Computed values

luzonite-type In0.25Ga0.75P in P-43m, No. 215 was studied in PBE0@PBE, where its computed energy gap equals 2.7 eV. ordered Ga0.5Al0.5N in R-3m, No. 166 was studied in DFT (PBE), where its computed energy gap equals 2.4 eV. Experimentally, NbAl3 (phase not stated) at ambient pressure has a band gap of 0 eV (metallic, no gap). Within r2SCAN meta-GGA, D022 NbAl3 in I4/mmm (at 5 GPa) is found to have a computed energy gap of 0.0 eV. PbFI in P4/nmm, No. 129 was studied in HSE06@PBE, where its computed energy gap equals 2.6 eV. When TlBiS2 (R-3m) is measured, the band gap is 0.4 eV. TlBiS2 (thallium bismuth disulfide) in R-3m, No. 166 was studied in DFT (PBEsol), where its computed energy gap equals 0.2 eV. Within PBE+D3(BJ), normal spinel magnesium aluminium oxide (-3% uniaxial strain along [001]) is found to have a computed energy gap of 5.3 eV. Mg3CaO4 in Pm-3m, No. 221 was studied in HSE06@PBE, where its computed energy gap equals 5.4 eV. antifluorite diberyllium carbide (-0.8% uniaxial strain along [111]) was studied in DFT (PBE), where its computed energy gap equals 1.2 eV. Experimentally, BN (F-43m) has a band gap of 6.0 eV (cubic). BN in F-43m was studied in HSEsol, where its computed energy gap equals 5.7 eV. Within DFT (PBEsol), AlBNAs in R3m, No. 160 is found to have a computed energy gap of 0.2 eV. In experiments on BAs (F-43m), the band gap is 1.8 eV (approximate value). Within GW (G0W0 from PBEsol), zinc-blende boron monoarsenide is found to have a computed energy gap of 1.8 eV. epsilon-trinickel nitride was studied in DFT (PBE), where its computed energy gap equals 0.0 eV. Within vdW-DF-cx, delafossite copper aluminum dioxide in R-3m, No. 166 is found to have a computed energy gap of 1.9 eV. antifluorite dilithium telluride in Fm-3m, No. 225 was studied in HSE06@PBE, where its computed energy gap equals 3.1 eV. RhNaTl2F6 in Fm-3m, No. 225 was studied in HSE06 hybrid DFT, where its computed energy gap equals 4.0 eV. Experiment gives unstrained ZnS (cubic, F-43m) a band gap of 3.68 eV (298 K). Within GW (G0W0 from PBE), cubic zinc monosulfide (+2.4% biaxial strain in the (001) plane, other dimensions held) is found to have a computed energy gap of 3.1 eV.